1. GeSi₃O₈ in C2/m, No. 12: PBE theoretical energy gap 3.55 eV